When the etch step (*Si)2(*SiI)SiI + HI(g) → (*Si)(*SiI)SiI2 + *SiH (HI breaking the Si-Si back bond) on iodine-passivated Si(100)-2×1 surface with one iodine atom on each dimer atom (A_cell = 1.18 nm²) is calculated with r2SCAN+rVV10 (remark: includes the strain of a crowded layer; its k-points omit Γ, so the gap may be too wide), the highest occupied level of the slab relative to the vacuum level before reaction is -5.53 eV and the lowest unoccupied level of the slab relative to the vacuum level before reaction is -4.13 eV.
When the etch step (*NH)2(*O)Si(OH) + HCl(g) → (*NH)(*O)SiCl(OH) + *NH2 (HCl breaking the Si-N back bond) on amorphous Si₂N₂O surface with 1.7 NH₂/nm², 3.4 OH/nm² and 3.4 NH/nm² (at the Si atom initially bonded to two O (1.62, 1.66 Å) and two N (1.70, 1.73 Å), 1.73 Å bond cleaved, 1.18 nm² surface cell) is calculated with r2SCAN+rVV10 (remark: one patch of a glass that a learned potential made; one site of one small amorphous model; the surface is metastable, as it has a lower form), the highest occupied level of the slab relative to the vacuum level before reaction is -5.58 eV and the lowest unoccupied level of the slab relative to the vacuum level before reaction is -1.15 eV.
When the etch step *Al + *OH + HF(g) → *Al-F + H2O(g) (HF turning OH into H2O) on AlN(101̄0) with each topmost Al capped by one OH and each topmost N by one H (A_cell = 0.93 nm²) is calculated with r2SCAN+rVV10 (remark: the surface is metastable, as it has a lower form), the highest occupied orbital energy ε_HOMO of the slab relative to E_vac (post-step, any volatile product removed) is -7.17 eV, the vacuum-referenced energy of the slab's lowest unoccupied state after reaction and desorption of any volatile product is -2.06 eV and the Δμ per cell along the outward normal (final minus initial surface, any gaseous product removed) is -0.11 e Å.
When an inhibitor layer of benzenethiol (bound by PhSH + NH2* → C6H5S* + NH3) on a-Si₃N₄ with an areal density of 4.3 per nm² for NH₂ and 4.3 per nm² for NH (0.9 molecules per nm² in a 1.16 nm² surface cell) is calculated with r2SCAN+rVV10 (remark: one patch of a glass that a learned potential made; the slab has a lower form; this layer may not form), the highest occupied Kohn-Sham eigenvalue of the slab, measured from the vacuum level is -4.87 eV and the conduction band minimum of the slab relative to vacuum is -1.37 eV.